First-principles data

interstitial carbon near the 4H-SiC(1-100)/SiO2 interface, 0.6 Å into the amorphous SiO2 from interface 2, bonded to 1 C + 1 O at charge +2, bonded to 1 C + 2 Si at charge -2, Fermi level at the VBM of 4H-SiC, against graphite by r²SCAN (remark: one site in one model; not converged with the cell's size; not checked against measurements) → formation energy for a defect charge of -2 7.91 eV
Sb_4 on Ru(0001)-(2×2)-O (0.25 ML, hcp sites), lowest total energy among the structures sampled, no cluster-surface reaction by RPBE (remark: the same calculation in r2SCAN+rVV10 missed its lab check) → energy gain per atom on clustering of isolated adatoms (positive if clustering is favourable) -0.26 eV, E_detach (one atom to an isolated adatom) -0.73 eV, cluster binding energy per atom with respect to atoms in vacuum (> 0 if bound) 3.06 eV
elementary step RhCl(CO)2* + H* → Rh(CO)2* + HCl* on Rh(111) by harmonic transition-state theory on r²SCAN+rVV10//rev-vdW-DF2 (remark: the same calculation in rev-vdW-DF2 missed its lab check on barriers; a ligand is bound by another atom than usual; no saddle, and the path may rise further; the slab's lower magnetic state isn't used) → log10 of the reverse reaction rate per site in s⁻¹ at unit coverages and 300 °C 9.5
elementary step AlH2(N(CH3)3)* → AlH(N(CH3)3)* + H* over the Al-terminated Ni2Al3(10-11) slab by RPBE//rev-vdW-DF2 (remark: this method puts whole depositions too far uphill) → reaction energy for separately adsorbed reactants and products -0.23 eV
interstitial O at the coincidence interface of IrAl(110) with O-terminated α-quartz SiO2(0001), one solute per 1.27 nm² of interface, lattice-matched at 10:6 surface cells with a 0° twist, mismatch strain of 1.4% and -0.6% taken up by SiO2 by r²SCAN (remark: not checked against measurements; an idealized interface, with no sites tried inside the SiO2; the partner has distorted; may depend strongly on the coverage; the host has moments that may be an artifact; the conductor would break within itself first; the fracture surfaces are metastable; the bare oxygen-rich face may have a lower form) → ΔEFS of an interstitial solute, bulk IrAl site to IrAl fracture surface (negative if bound) -5.85 eV
Br-substituted In2O3 (Ia-3, 2.08% of O atoms replaced, dopant density 9.5×10²⁰ cm⁻³), regularly spaced neutral dopants, constrained to the pristine r2SCAN cell, no SO coupling by HSE06 on r²SCAN geometries (remark: not checked against measurements) → Fermi velocity relative to that of the undoped band, corrected for supercell zone folding 1.01, Bloch spectral weight of the unfolded band at the Fermi level EF 97 %, Br character of the band at the Fermi surface 1.1 %, fraction of the band on the replaced host atom prior to doping, at the Fermi surface 1.0 %
SiH3 adsorbed on Si-terminated IrSi(011) (axes b < a < c) carrying 5.7 preadsorbed F per nm², in-plane cell area 1.57 nm² by rev-vdW-DF2 (remark: this method missed its lab check on clean surfaces; the surface itself rearranges; the layer rearranges into a lower form than its reference; an adsorbed state may be short-lived) → energy of formation from SiH4(g) and H2(g) -1.56 eV
amorphous ternary oxide containing indium and gallium in a mole ratio of 1 to 2, Ga atom (bonded to 5 O at 1.87 to 2.09 Å), defect-free, melt-quenched sample 5 by HSE06 on r²SCAN geometries (remark: such values missed their lab check; a learned potential made the glass) → C_Q(⁷¹Ga) 15.3 MHz
BF3 adsorbed on the hydroxylated (0001) surface of wurtzite ZnO with 5.6 bridging OH per nm², molecular adsorption, coverage 0.92 nm⁻² by r²SCAN+rVV10 (remark: not checked against measurements; the slab has an unscreened polarization field; a bond of the surface opens) → binding energy to the surface (negative if bound) -2.43 eV
wurtzite Al0.67Sc0.33N(0001) film sandwiched between Ti-terminated TiN(111) electrodes under short-circuit conditions, 8 cation planes thick, ordered alloy with zigzag chains of the rarer cation, rock-salt TiN strained to fit the film, abrupt single-domain model, with 1/3 H added for each outermost cation at its top interface, polarized away from the top interface by r²SCAN+rVV10 (remark: not checked against measurements; the electrode is strained by up to 5.6%) → mid-film out-of-plane polarization as a fraction of the bulk value 106 %
cubic GaAs, interstitial Rh, spin-polarized, total moment 2 μB at charge state +1 and 1 μB at charge state 0 by r²SCAN (remark: from an extrapolated curve; such barriers missed their lab check, and real ones can be far lower) → ΔEb for hole capture, q = 0 (classical, from potential energy curves along the configuration coordinate) 0.18 eV
A-type La2O3, C substituting for La, spin-polarized, total moment 1 μB at charge state +2 and 0 μB at charge state +1 by HISS (remark: the same atoms are lower as another defect) → mass-weighted lattice relaxation ΔQ between the +2 and +1 charge states 4.10 amu^½ Å, maximum ionic displacement between the +2 and +1 charge states 0.26 Å
NiO (100) surface, no adsorbates, reaction NiCl2* + pyridine(g) → NiCl2(py)* (py = pyridine) at a top Ni atom (originally bonded to 5 O), surface area of 1.38 nm² per cell by rev-vdW-DF2//r²SCAN+rVV10 (remark: not checked against measurements) → ΔE_rxn for the ligand-uptake step -1.33 eV
Si-I, Ga–Au defect pair (Ga_Si–Au_Si), lowest-energy configuration for each charge state by HSE06 → lowest principal value of the elastic dipole tensor for q = -1, EF = E_VBM (positive = expansive) -4.4 eV, intermediate principal value of the elastic dipole tensor (positive = expansive) for charge state -1, Fermi level at the VBM 4.2 eV, largest elastic dipole eigenvalue at charge -1, Fermi energy at the valence-band maximum (positive if the lattice expands) 12.7 eV
o-HfO2 (space group Pca21, no. 29), C substituting for O, 4-coordinate O site, mean O–Hf bond length 2.18 Å, spin-only moments 0 μB (charge +6) and 1 μB (charge +5), charge +5 in a higher-lying local minimum by HISS (remark: it has rearranged away from the named sites; one charge is never the lowest (negative U); an unsure charge correction; a lower structure may be missing; such barriers missed their lab check, and real ones can be far lower) → Marcus barrier for electron capture in charge state +6 0.14 eV
2H-WSe2 (space group P63/mmc, no. 194), Nb–N defect pair (Nb_W–N_Se), 2H polytype, at the measured lattice, charge -1, Cs symmetry, local vibrational mode: the 2nd highest of 3 by RPBE → ν_harm 551 cm⁻¹
C-type Sc2O3, Zr–F defect pair (Zr_Sc–F_O), lowest-energy configuration for each charge state by r²SCAN (remark: the supercell may bias an open shell's anisotropy; not checked against measurements) → lowest principal value of the elastic dipole tensor for q = -1, EF = E_VBM (positive = expansive) 9.9 eV, intermediate principal value of the elastic dipole tensor (positive = expansive) for charge state -1, Fermi level at the VBM 10.9 eV, largest elastic dipole eigenvalue at charge -1, Fermi energy at the valence-band maximum (positive if the lattice expands) 12.6 eV
GeSe2 in non-crystalline form, reaction Ge-Se + HBr → Ge-Br + H-Se of one molecule with one Ge-Se bond, one typical bond, r = 2.36 Å, θ(Ge–Se–Ge) = 102°, nearest neighbors of attacked Ge: 4 Se, of leaving Se: 2 Ge by transition-state theory on r²SCAN+rVV10 (remark: not checked against measurements; a learned potential made the glass; may be several orders of magnitude too high; no tunnelling or back reaction) → log10(k/s⁻¹) at 25 °C, with the molecule already next to the bond 5.7, log10 of the reaction rate per bond in s⁻¹ at 25 °C, in equilibrium with the gas at 1 bar -12.7
an adatom of F on free-standing monolayer WS2 (2H) under 4% biaxial tension by rev-vdW-DF2 → most stable charge state for EF at midgap 0.00 e
the reaction Al(C2H5)2* + CuCl* → Al(C2H5)2Cl* + Cu* on Al/Cu-terminated θ-CuAl2(101) by RPBE//rev-vdW-DF2 (remark: this method puts whole depositions too far uphill) → reaction energy for separately adsorbed reactants and products -0.25 eV
regular O atom near the interface of Al2O3 on cation-terminated In0.5Ga0.5As(001), 0.5 Å into the amorphous Al2O3 from interface 1, the upper cation-terminated (001) face of In0.5Ga0.5As against Al2O3, total charge +1, reaction: H in a bond of the channel → H on the interface's O by HSE06 (remark: one path at one site in one model; the bonds that change differ from those named; not checked against measurements) → ETS − EIS 0.88 eV
zinc-blende AlAs, O substituting for As, spin-polarized, total moment 0 μB at charge state +1 and 1 μB at charge state 0 by DD-r²SCAN → (0/1+) defect level above the top of the valence band 1.48 eV, (0/1+) defect level below the bottom of the conduction band 0.87 eV
a single Ti adatom on Al(110) by r²SCAN+rVV10 (remark: the adatom is metastable, as it's lower once it enters or rearranges the surface) → energy change when the adatom swaps with a surface atom -1.159 eV
substitutional fluorine impurity (F_O) in amorphous Ga2O3, O site, first coordination shell in the undefected structure: 3 Ga at 1.85, 1.85, 1.96 Å by DD-PBE0 (remark: a learned potential made the glass; not checked against measurements; one site in one model) → Fermi level, counted upwards from the conduction band minimum, at which the ion takes two electrons and parts into a neutral O vacancy and a distant ion (charge +1) -0.53 eV